Computed values

r2SCAN+rVV10 run on tetragonal BiIn4Te3 in No. 139 finished: formation energy = -0.3 eV/atom
r2SCAN meta-GGA run on rock-salt niobium(IV) carbide in No. 225 finished: formation energy = -0.6 eV/atom [experiment: formation enthalpy -140.7 kJ/mol (298 K)]
r2SCAN+rVV10 run on tetragonal Sc5Te4 in No. 87 finished: formation energy = -1.1 eV/atom
r2SCAN meta-GGA run on SiTeS in P-1 finished: formation energy = -0.4 eV/atom
r2SCAN meta-GGA run on hexagonal SrZnSn in No. 194 finished: formation energy = -0.6 eV/atom
r2SCAN meta-GGA run on ScAg2In4 in I4/mmm finished: formation energy = -0.1 eV/atom
r2SCAN meta-GGA run on cubic Hf4NiRh in No. 216 finished: formation energy = -0.5 eV/atom
HSE06 hybrid DFT run on tetragonal Cd2OS in No. 122 finished: formation energy = -0.9 eV/atom